Calculated properties

formula; case; method; remark; Zn 2p core-level binding energy shift relative to the Zn average in the defect-free film [eV]
amorphous InGaZnO4 generated with a cooling rate of 3 K/ps; "Zn atom (neighbours O at 2.02, 2.05, 2.06, 2.07 and 2.10 Å; nearest metal Zn at 2.78 Å), sample 3, generated by quenching, no defect introduced"; LAK ΔSCF on r2SCAN geometries; "not checked against measurements; a learned potential made the glass"; -0.18